First-principles data

- SrPbTi2O6 (Fm-3m), +1.5% uniaxial strain along [111]: PBE (remark: doubtful) direction-averaged hole mass mh (harmonic mean) 1.429 m₀
- Cu3NbSe3S (R3m), +1% biaxial strain in the (11-20) plane: r2SCAN direction-averaged hole mass mh (harmonic mean) 0.652 m₀, energy relative to the unstrained structure 1.079 meV per atom, average of the two in-plane principal stresses (tension taken as positive) 0.770 GPa
- Ga8Te3Se3S2 (Pm), +6.75% shear strain between [100] and [010]: PBE+D3 direction-averaged hole mass mh (harmonic mean) 0.217 m₀
- LaBiAl2O6 (P-3m1): PBE direction-averaged hole mass mh (harmonic mean) 1.998 m₀